Within TPSS, cubic CaNaNbO6Pb (No. 216) (on the lattice of NaSrPbNbO6) (remark: doubtful) is found to have a directional harmonic mean hole mass ⟨1/mh*⟩⁻¹ of 1.512 m_e. Within DFT (r2SCAN), rhombohedral Pb7SSe5Te (No. 160) (remark: doubtful) is found to have a directional harmonic mean hole mass ⟨1/mh*⟩⁻¹ of 0.141 m_e. Within AK13, trigonal GeO5Sc2Zn (No. 156) is found to have a directional harmonic mean hole mass ⟨1/mh*⟩⁻¹ of 2.543 m_e. Within TM, monoclinic AsInRb (No. 12) is found to have a directional harmonic mean hole mass ⟨1/mh*⟩⁻¹ of 0.857 m_e. Within DFT (LDA), rhombohedral AgF2H (No. 166) (+2% biaxial strain in the (0001) plane, other dimensions held) (remark: doubtful) is found to have a directional harmonic mean hole mass ⟨1/mh*⟩⁻¹ of 4.877 m_e. rhombohedral BrNTi (No. 166) (+0.75% biaxial strain in the (0001) plane) was studied in rev-vdW-DF2, where its directional harmonic mean hole mass ⟨1/mh*⟩⁻¹ equals 1.161 m_e, its E_strained − E_unstrained equals 1.163 meV per atom and its avg. in-plane stress (+ = tension) equals 1.602 GPa. BaCr2O4 (Imma) was studied in DFT (r2SCAN) (remark: not the ground state; doubtful), where its directional harmonic mean hole mass ⟨1/mh*⟩⁻¹ equals 3.935 m_e. karrooite (MgO5Ti2) (No. 63) was studied in GFN1-xTB (tight binding), where its directional harmonic mean hole mass ⟨1/mh*⟩⁻¹ equals 0.767 m_e. Within WC, TiSn3S7Se (R3m) (+2% uniaxial strain along [0001], other dimensions held) (remark: doubtful) is found to have a directional harmonic mean hole mass ⟨1/mh*⟩⁻¹ of 1.289 m_e. orthorhombic AlBN2 (No. 39) was studied in r²SCAN+rVV10, where its directional harmonic mean hole mass ⟨1/mh*⟩⁻¹ equals 0.989 m_e. C10H10Au2Cl2N2Se2 (P-1) was studied in r²SCAN+D3(BJ), where its directional harmonic mean hole mass ⟨1/mh*⟩⁻¹ equals 3.345 m_e. orthorhombic Ag2CdHfSSe3 (No. 38) was studied in DFT-PBEsol, where its directional harmonic mean hole mass ⟨1/mh*⟩⁻¹ equals 0.384 m_e. Sr2Hf2ZrO8 (C2/m) (on the lattice of Ba2Hf2ZrO8) was studied in DFT (r2SCAN), where its directional harmonic mean hole mass ⟨1/mh*⟩⁻¹ equals 2.940 m_e. C14H4O12 (P-1) was studied in SG4, where its directional harmonic mean hole mass ⟨1/mh*⟩⁻¹ equals 1.870 m_e. triclinic C20H17ClN2O4 (No. 1) was studied in MVS (remark: doubtful), where its directional harmonic mean hole mass ⟨1/mh*⟩⁻¹ equals 6.884 m_e. C6H8N2O2 (P21/c) (+2.4% biaxial strain in the (001) plane) was studied in rVV10, where its directional harmonic mean hole mass ⟨1/mh*⟩⁻¹ equals 2.985 m_e, its E_strained − E_unstrained equals 0.704 meV per atom and its avg. in-plane stress (+ = tension) equals 0.517 GPa.